crystal; symmetry; system; method; remark; result
InAs (F-43m) with 6.25% of the In atoms replaced by Y (1.1×10²¹ cm⁻³); -; periodically arranged neutral impurities, cell dimensions from r2SCAN+rVV10 for the undoped crystal, no spin-orbit interaction; LAK on r2SCAN geometries; not checked against measurements; "band velocity relative to the undoped band's (corrected for the array's band folding, conduction band, at the level that one electron per dopant would reach) 1; spectral weight kept by the unfolded band (conduction band, at the level that one electron per dopant would reach) 81 %; share of the band on Y (conduction band, at the level that one electron per dopant would reach) 5.6 %; share of the band on the replaced atom before doping (conduction band, at the level that one electron per dopant would reach) 3.3 %"
amorphous InGaZnO4 (cooled at 3 K/ps); -; "Zn atom (bonded to 4 O; 3.16 Å from the defect) at an O vacancy (charge 0; the missing O was bonded to 2 In and 1 Ga; nearest metals Ga at 1.5 Å, In at 1.8 Å, In at 2.4 Å, Zn at 3.2 Å and Zn at 3.2 Å)"; DFT-r2SCAN; "such values missed their lab check; a learned potential made the glass"; "quadrupole coupling C_Q of ⁶⁷Zn 20.3 MHz; field-gradient asymmetry η 0.57"
adsorbate-free β-Si3N4(0001); -; "surface N atom (bonded to 3 Si; 1.7 Å below the surface's top heavy atom; N-Si 1.73 Å; one of 3 alike)"; r2SCAN ΔSCF on r2SCAN+rVV10 geometries; "its lab check passed, but had no case like this; the surface is metastable, as it has a lower form"; core-level N 1s binding energy (from the vacuum level, calibrated to one measured line) 402.12 eV
5-atom Rh cluster on the TiN(111) surface terminated with a monolayer of NH substituting for the next N layer; -; most stable cluster geometry obtained, surface reaction not included; r2SCAN+rVV10; "this method missed its lab check; rests on an intact structure that is metastable against reacting with the surface; an idealized termination"; "binding energy per atom against isolated adatoms (positive if bound) 0.96 eV; energy to detach one atom as an isolated adatom 1.62 eV; energy per atom relative to the bulk metal 2.55 eV; binding energy per atom against free atoms (positive if bound) 3.24 eV; energy to split into adsorbed clusters of 3 and 2 atoms 3.13 eV"
gaseous AlCl(NHMe); -; name: chloro(methylamido)aluminium; ωB97M-V without VV10//ωB97X-D3(BJ); not checked against measurements; mean static electronic polarizability 10.4 Å³
a shorted capacitor of polar (Pca21) Hf0.5Zr0.5O2 (001) between Ti-ended TiN(111) electrodes; -; 8 cation planes thick, ordered alloy, rock-salt TiN strained to fit the film, abrupt single-domain model, polarization counted from cubic fluorite, with 1 O added for each outermost cation at its top interface; PBEsol on r2SCAN+rVV10 geometries; "not checked against measurements; a band edge is near the Fermi level in r2SCAN+rVV10, so carriers may spill into the film; such voltages were far off in lab checks, mostly with the wrong sign"; built-in voltage (top electron barrier minus bottom, at zero displacement field) 0.25 V
PtAl; P213; free-standing 1.72 nm thick (110) film, 30 atomic layers, both faces Al-terminated and cut 0.65 Å above the next Al/Pt layer, 300 K, current along [001]; DFT-r2SCAN; not checked against measurements; "ballistic conductance per width (Fermi level shifted by -0.2 eV) 6.85 G₀/nm; ballistic conductance per width (Fermi level shifted by -0.1 eV) 6.85 G₀/nm; ballistic conductance per width (Fermi level shifted by +0.1 eV) 7.05 G₀/nm; ballistic conductance per width (Fermi level shifted by +0.2 eV) 6.39 G₀/nm"
cubic diamond (C); -; Ni_C center, spin state with total moment 0 μB for defect charge +2 and 1 μB for defect charge +1; HISS; such values missed their lab check; emission width at 0 K (electron capture at charge +2) 0.24 eV
wurtzite AlN with Ca on 16.7% of the cation sites and Zr on 16.7% of the cation sites; -; stress-free, one quasi-random Al32Ca8Zr8N48 cell; DFT-r2SCAN; not checked against measurements; "lattice constant a 3.310 Å; lattice constant c 5.161 Å"
pristine Ru(0001) vs. AlN(0001) (top Al layer capped with 75% NH2 and 25% NH3); -; "initial uptake of bis(ethylcyclopentadienyl)ruthenium after the inhibitor acetic acid (100 Pa; a layer with a one-molecule gap in each cell wherever it stays), partial pressure of the precursor: 10 Pa"; transition-state theory on rev-vdW-DF2//r2SCAN+rVV10 (no better than guessing on published processes); "this method missed its lab check on sticking probabilities; first steps on ideal surfaces, not a film's selectivity; this approach missed its lab check on selectivity; uptake on AlN may be too low; uptake on Ru(0001) is rough"; "log10 of the uptake rate on Ru(0001) over that on AlN (150 °C) 25.1; log10 of the uptake rate on Ru(0001) over that on AlN (250 °C) 20.1; log10 of the uptake rate on Ru(0001) over that on AlN (350 °C) 16.7"
In-P bond breaking by H2SO4(aq) in InP modeled as an In(OH)2(H2O)-PH2 cluster; -; via initial addition of the incoming ligand to the metal, 1 M etchant as a preformed complex, 3 added explicit waters; r2SCAN-D4/SMD//B3LYP-D4; "this method missed its lab check; the metal has fewer neighbors than in many solids, so may react far more easily than its film; the metal may hold too few waters; ωB97M-V's barriers on metals are below measured ones"; "Gibbs energy barrier at 25 °C (largest rise from the reactants or any minimum reached first) 68.6 kJ/mol; log10 of the Eyring rate per bond in s⁻¹ (25 °C, 1 mol/L of preassociated etchant) 0.8"
H atom transfer from adsorbed CH2C(CH)CH2 to the Al-terminated θ-CuAl2(001) surface, leaving CH2C(C)CH2*; -; -; optB88-vdW//rev-vdW-DF2; "not checked against measurements; the surface itself rearranges"; reaction energy (each species adsorbed separately) 0.41 eV
phenol adsorbed on amorphous SiO2 with 4.1 OH per nm²; -; adsorbed without dissociation, 0.69/nm²; rev-vdW-DF2//r2SCAN+rVV10; "the same calculation in r2SCAN+rVV10 missed its lab check; one small patch, and a learned potential made the glass; the surface is metastable, as it has a lower form"; adsorption energy (negative if bound) -1.05 eV
Pca21-phase Hf0.5Zr0.5O2 doped with 12.5% Y and 6.25% Ti (cation-site basis) and containing 3.12% compensating O vacancies (O-site basis); -; cell relaxed to zero stress, single Hf13Zr13Y4Ti2O62 SQS, all units switched together through Pbcm, oxygen penetrating the cation planes; r2SCAN+rVV10; -; "mean travel of the anions relative to the cations 0.765 Å; effective charge of an anion over its travel -2.00 e"
hexagonal GaN; -; Li_Ga center, charge state 0, Cs symmetry, close to C3v; PBEsol at r2SCAN's lattice; -; mean distance from Li to 2 N neighbours (for the defect's Li) 1.995 Å
Zn–Bi pair (neutral atoms, isolated); -; most stable electronic state found within the spin-unrestricted approach; scalar-relativistic r2SCAN; -; "expectation value of S² (2.4 Å apart) 3.76; expectation value of S² (2.6 Å apart) 3.77; expectation value of S² (2.8 Å apart) 3.77"